At the PBEsol level, neutral Cᵢ in tetragonal Nb₂MoSi₂ (space group P4/mbm) (30-atom cell, chemical potentials of the pure elements) shows a formation energy of 0.51 eV.

According to r2SCAN+SOC, a neutral Ru-on-Pt antisite in RuPt2 (space group I4/mmm) (27-atom cell, Ru-rich) has a formation energy of -0.13 eV.

At the vdW-DF2 level, a neutral In vacancy in HfMnInS3 (space group Cmcm) (36-atom cell, from the pure elements) (remark: not the ground state; doubtful: it includes the strain energy of another functional's geometry) shows a formation energy of -0.16 eV.

According to r2SCAN-L, neutral V_La in tetragonal LaPtAlSi₂ (space group I4mm) (45-atom cell, chemical potentials of the pure elements) (remark: doubtful: it includes the strain energy of another functional's geometry) has a formation energy of 3.91 eV.

At the vdW-DF2 level, neutral V_Se (site 2 of 2) in orthorhombic ordered Mg₀.₅Cd₀.₅Se (space group Pmc2₁) (32-atom cell, chemical potentials of the pure elements) (remark: doubtful: it includes the strain energy of another functional's geometry) shows a formation energy of 2.14 eV.

At the PET-OMAD-S (machine-learned potential) level, neutral Ge_Zn (site 1 of 2) in tetragonal Zn₃GeSb₄ (space group I-42m) (32-atom cell, chemical potentials of the pure elements) shows a formation energy of -0.46 eV.

At the WC level, neutral Zr_Cu in trigonal Zr₃CuAl₃Si₂ (space group P31m) (54-atom cell, chemical potentials of the pure elements) (remark: doubtful: it includes the strain energy of another functional's geometry) shows a formation energy of 3.18 eV.

At the PBEsol level, neutral Oᵢ in triclinic ordered PbCdS₀.₅Se₁.₅ (space group P1) (32-atom cell, chemical potentials of the pure elements) shows a formation energy of -0.32 eV.

At the r2SCAN+D3(BJ)-ATM level, neutral V_Ge in hexagonal NbGe₂ (space group P6₄22) (27-atom host supercell, Ge-rich regime) shows a formation energy of 1.74 eV.

At the PET-OMat-S (machine-learned potential) level, a neutral Sn interstitial in SnGe4Si7 (space group P3m1) (36-atom cell, from the pure elements) shows a formation energy of 2.69 eV.

According to r2SCAN, neutral Fe_Sb in tetragonal Hf₂FePtSb₂ (space group I-42d) (24-atom cell, chemical potentials of the pure elements) (remark: doubtful) has a formation energy of 2.77 eV.

At the r2SCAN level, a neutral C vacancy (site 1 of 4) in TiSi5C6 (space group R3) (48-atom cell, from the pure elements) shows a formation energy of 2.78 eV.

According to PBEsol, neutral Ge_Si (next to 4 Si) in tetragonal ordered Sn₀.₁₂₅Ge₀.₂₅Si₀.₆₂₅ (space group P-42m) (32-atom cell, chemical potentials of the pure elements) has a formation energy of 0.01 eV.

According to vdW-DF2, neutral V_Au (next to 6 Ag and 7 Au) in rhombohedral PtAu₈Ag₆ (space group R-3) (30-atom cell, chemical potentials of the pure elements) (remark: doubtful: it includes the strain energy of another functional's geometry) has a formation energy of -0.97 eV.

According to PBEsol, a neutral vanadium-on-tellurium antisite defect in orthorhombic Cu₃VS₂Te₂ (space group Cmm2) (32-atom cell, chemical potentials of the pure elements) has a formation energy of 4.69 eV.

According to r2SCAN, a neutral Si vacancy (site 2 of 6) in SnSi6C (space group P3m1) (32-atom cell, from the pure elements) (remark: doubtful) has a formation energy of 3.10 eV.

According to r2SCAN, a neutral H interstitial in Pb5SSe3Te (space group I4mm) (30-atom cell, from the pure elements) has a formation energy of 1.96 eV.

According to PBEsol, neutral V_Se (next to 1 Hg and 3 Zn) in triclinic ordered Cd₀.₂₅Hg₀.₂₅Zn₀.₅Se (space group P1) (32-atom cell, chemical potentials of the pure elements) has a formation energy of 2.03 eV.

At the HSE06 level, neutral Mg_Zr (next to 1 Mg, 12 Ni and 3 Zr) in monoclinic MgZr₃Ni₈ (space group Cm) (36-atom cell, chemical potentials of the pure elements) (remark: doubtful: it includes the strain energy of another functional's geometry) shows a formation energy of 0.63 eV.

At the optB88-vdW level, a neutral In vacancy in SrCa2In2Ge (space group Cmcm) (36-atom cell, from the pure elements) (remark: doubtful: it includes the strain energy of another functional's geometry) shows a formation energy of 1.36 eV.

At the PET-OMat-S (machine-learned potential) level, neutral Bᵢ in hexagonal CaCu₂Ge (space group P6₃/mmc) (32-atom cell, chemical potentials of the pure elements) shows a formation energy of 1.43 eV.

According to r2SCAN, neutral V_Zr (15-fold site) in orthorhombic Zr₃PtN (space group Cmcm) (30-atom cell, chemical potentials of the pure elements) has a formation energy of 3.79 eV.

According to PBEsol, a neutral Sc vacancy (site 2 of 2) in Sc2BiSe (space group R3m) (28-atom cell, from the pure elements) has a formation energy of 2.01 eV.

At the HSE06 level, neutral V_Zn (site 2 of 3) in monoclinic ordered Hg₀.₂₅Zn₀.₇₅Te (space group Pm) (32-atom cell, chemical potentials of the pure elements) (remark: doubtful: it includes the strain energy of another functional's geometry) shows a formation energy of 3.09 eV.